DFT results

Task: estimate the DFT-PBEsol result for a free-standing 2D crystal of platinum diselenide.
Answer: ionization potential (IP) 5.73 eV

Task: estimate the DFT (LDA) result for the (11-20) surface plane of AgYSe₂ (P3m1) (8.3 Å film).
Answer: ionization potential (IP) 5.38 eV